Simulation summary

Calculations on 3C-SiC (F-43m) with Tl on 3.12% of the C sites (1.5×10²¹ cm⁻³) (periodic array of neutral dopants, at the undoped r2SCAN lattice, no spin-orbit coupling) with HSE06 on r2SCAN geometries (remark: not checked against measurements) yield a calculated mean energy of the lowest minority-spin Tl p level in the gap (above the valence band edge) of 1.74 eV, a calculated bottom of the lowest minority-spin Tl p level in the gap (above the valence band edge) of 1.74 eV, a calculated top of the lowest minority-spin Tl p level in the gap (above the valence band edge) of 1.74 eV, a filling of the lowest minority-spin Tl p level in the gap of 100 % and a share on Tl of the lowest minority-spin Tl p level in the gap of 31 %.